1. Pt3Se10SnZr in P3m1, No. 156, neutral selenium vacancy (site 5 of 10), periodic cell with 45 atoms: r²SCAN+D3(BJ) average outward movement of the atoms coordinating the defect site 0.047 angstrom, max. displacement of host atoms 0.567 angstrom
2. MnCr2Se4 in Fd-3m, neutral Cr-on-Mn antisite, 28-atom cell: r²SCAN average outward movement of the atoms coordinating the defect site -0.018 angstrom, max. displacement of host atoms 0.018 angstrom
3. Fe4Si3Ti in P4/mmm, No. 123, neutral silicon on the titanium site, periodic cell with 32 atoms: r²SCAN average outward movement of the atoms coordinating the defect site -0.050 angstrom, max. displacement of host atoms 0.050 angstrom
4. ordered In0.125Ga0.875P0.75Sb0.25 in Pm, No. 6, neutral phosphorus vacancy (site 3 of 6), periodic cell with 32 atoms: r²SCAN average outward movement of the atoms coordinating the defect site -0.154 angstrom, max. displacement of host atoms 0.988 angstrom